DFT results

Within SOGGA, tetragonal CuAgZn (I4mm) is found to have an electronic density of states near the Fermi level (within about 0.2 eV) of 0.254 states/eV per atom.

Within WC, alpha-IrV (Cmmm) (ε_[010] = +2.4%, uniaxial) is found to have an electronic density of states near the Fermi level (within about 0.2 eV) of 0.701 states/eV per atom and an average Fermi velocity of 2.596 10⁵ m/s.